Simulation summary

According to r²SCAN+U+rVV10, MoSe6ICl6 (P-1) has an average Bader charge of Mo of 2.14 e, an average Bader charge of Se of 0.13 e, an average Bader charge of I of 0.16 e and an average Bader charge of Cl of -0.51 e. At the r²SCAN level, ZrNiAs (P63/mmc) shows an average Bader charge of Zr of 1.67 e, an average Bader charge of Ni of -0.55 e and an average Bader charge of As of -1.12 e. At the r²SCAN+rVV10 level, Tl2PaPuSe4 (P2/m) shows an average Bader charge of Tl of 0.55 e, an average Bader charge of Pa of 1.97 e, an average Bader charge of Pu of 1.58 e and an average Bader charge of Se of -1.16 e. At the r²SCAN level, SrYRh2 (P4/mmm) shows an average Bader charge of Sr of 1.23 e, an average Bader charge of Y of 1.60 e and an average Bader charge of Rh of -1.41 e. According to r²SCAN, La3Rh2CuIn3 (P-62m) has an average Bader charge of La of 1.38 e, an average Bader charge of Rh of -1.35 e, an average Bader charge of Cu of -0.69 e and an average Bader charge of In of -0.25 e. According to r²SCAN, CaMn3N3 (P21/m) has an average Bader charge of Ca of 1.46 e, an average Bader charge of Mn of 1.11 e and an average Bader charge of N of -1.60 e. At the r²SCAN+rVV10 level, Sr2Pd4SnBi3 (P-4m2) shows an average Bader charge of Sr of 1.43 e, an average Bader charge of Pd of -0.71 e, an average Bader charge of Sn of 0.15 e and an average Bader charge of Bi of -0.05 e. According to r²SCAN+rVV10, C9H19AlN2 (Pmmn) has an average Bader charge of N of -1.49 e, an average Bader charge of H of 0.02 e, an average Bader charge of Al of 2.43 e and an average Bader charge of C of 0.02 e. At the r²SCAN level, Ti8PdAg3 (P4/mmm) shows an average Bader charge of Pd of -1.28 e and an average Bader charge of Ag of -1.00 e. At the r²SCAN level, NaMgGaF6 (P-31c) shows an average Bader charge of Na of 0.92 e, an average Bader charge of Mg of 1.79 e, an average Bader charge of Ga of 2.19 e and an average Bader charge of F of -0.82 e. At the r²SCAN level, YScAl6 (P-6m2) shows an average Bader charge of Y of 1.33 e, an average Bader charge of Sc of 1.38 e and an average Bader charge of Al of -0.45 e. According to r²SCAN, Sc3Zn2Si3 (Cmcm) has an average Bader charge of Sc of 1.45 e, an average Bader charge of Zn of -0.37 e and an average Bader charge of Si of -1.21 e. According to r²SCAN+rVV10, TcC5O5Br (Pnma) has an average Bader charge of Tc of 1.25 e, an average Bader charge of C of 1.04 e, an average Bader charge of O of -1.17 e and an average Bader charge of Br of -0.56 e. According to r²SCAN, Ba2RhPtSn4 (Amm2) has an average Bader charge of Ba of 1.24 e, an average Bader charge of Rh of -1.03 e, an average Bader charge of Pt of -1.37 e and an average Bader charge of Sn of -0.02 e. At the r²SCAN level, MgZr3Cu4 (I4/mmm) shows an average Bader charge of Mg of 1.55 e, an average Bader charge of Zr of 1.30 e and an average Bader charge of Cu of -1.36 e. According to r²SCAN, Tl2AgF8 (C2/m) has an average Bader charge of Tl of 1.98 e, an average Bader charge of Ag of 1.35 e and an average Bader charge of F of -0.66 e.